Calculated properties

1. HfZrO4 (hafnium zirconate) (Pc, no. 7), scandium at the hafnium position adjacent to an oxygen vacancy, polar orthorhombic phase, Hf and Zr in alternate (001) planes, charge 0, spin 1/2, on the O site with 2 Hf and 1 Zr at a mean 2.11 Å, about C1 symmetry, nucleus: O with 2 Zr at 2.05 to 2.16 Å and 1 Hf at 2.10 Å, 4.84 Å from the atom with the most spin: HSE06 PAW-sphere p spin population of the atom 0.013 electrons
2. θ-aluminum(III) oxide, fluorine at the oxygen position adjacent to fluorine at the oxygen position, charge -1, spin 1/2, on the O site with 3 Al at a mean 1.83 Å and the O site with 3 Al at a mean 1.79 Å, about C1 symmetry, nucleus: O with 4 Al at 1.79 to 2.04 Å, 3.08 Å from the atom with the most spin: HSE06 PAW-sphere p spin population of the atom 0.024 electrons
3. baddeleyite-type hafnium(IV) oxide, carbon at the oxygen position adjacent to magnesium at the hafnium position, charge 0, spin 1, on the O site with 3 Hf at a mean 2.08 Å, about C1 symmetry, nucleus: O with 3 Hf at 2.13 to 2.18 Å and 1 Mg at 2.29 Å, 2.68 Å from the atom with the most spin: HSE06 (remark: the ground state is unsure) PAW-sphere p spin population of the atom 0.026 electrons
4. wurtzite aluminium nitride (P6_3mc, no. 186), germanium at the aluminum position adjacent to the nitrogen self-interstitial, charge +1, spin 1/2, about Cs symmetry, nucleus: N with 4 Al at 1.85 to 1.91 Å, 3.64 Å from the atom with the most spin, mean of 2 alike: HSE06 PAW-sphere p spin population of the atom 0.018 electrons
5. β-gallium sesquioxide, iron at the gallium position adjacent to sulfur at the oxygen position, charge 0, spin 5/2, on the O site with 3 Ga at a mean 1.91 Å and the Ga site with 6 O at a mean 2.00 Å, about C1 symmetry, nucleus: O with 2 Ga at 1.83 to 1.93 Å and 1 Fe at 1.97 Å, 1.97 Å from the atom with the most spin: HSE06 PAW-sphere p spin population of the atom 0.107 electrons